When Fe3Ni5 (R-3m) (-1.6% biaxial strain in the (0001) plane) is calculated with PBEsol+DMFT, the largest long-lived d-shell local moment in the paramagnetic state is 1.737 μB and the largest instantaneous d-shell moment m_inst is 2.338 μB.
We ran PBEsol+DMFT on Ti3SiC4 (#187) and found that its largest long-lived d-shell local moment in the paramagnetic state is 0.045 μB, its largest instantaneous d-shell moment m_inst is 1.517 μB and its quasiparticle mass enhancement is 1.086.